Crystal  Symmetry  Case  Functional  Remark  Result
2H-tungsten diselenide  P6$_{3}$/mmc  oxygen–niobium defect pair (O$_{Se}$–Nb$_{W}$), 2H polytype, at the measured lattice, charge -1, Cs symmetry, local vibrational mode: the 3rd highest of 5  RPBE  -  harmonic wavenumber 459 cm-1
Ru(0001) with no preadsorbed species  -  band of the bend of CH bonded to two C and O (2 modes per cell) at the reacting site after the step AlMe2(OiPr) → AlMe(OiPr)* + Me*, A$_{cell}$ = 1.0 nm²  rev-vdW-DF2  such values missed their lab check in r2SCAN+rVV10; the product may have lower forms  harmonic wavenumber (intensity-weighted mean) 1302 cm-1